Crystal; System; Method; Remark; Result
α-cristobalite SiO2(101) with 4.9 F per nm²; ligand transfer F* + Si(CH3)3(NMe2) → NMe2* + SiF(CH3)3, which hands NMe2 to a top Si atom (originally bonded to 3 O and 1 F), 1.63 nm² cell; ωB97M-V//r2SCAN+rVV10 with a CCSD(T) cluster correction; r2SCAN+rVV10 missed its lab check on barriers; "activation barrier (from the adsorbed state) 1.27 eV; transition-state energy (relative to the separated reactants) 0.71 eV; reverse barrier (from the adsorbed products) 1.55 eV; overall barrier (largest rise from any state to a later one, desorption included) 1.27 eV"
H-covered Si(001)-2×1, strained by +1.5% in its plane; "reaction H* + H* → H2(g) (recombinative desorption; both atoms leave one Si atom) with both atoms from the first of two neighbouring top atoms that aren't dimerised (SiH-H and SiH-H), 2.44 nm² cell"; RPBE//r2SCAN+rVV10; r2SCAN+rVV10 missed its lab check on barriers; "activation barrier 1.85 eV; reverse barrier (from the adsorbed products) 0.07 eV"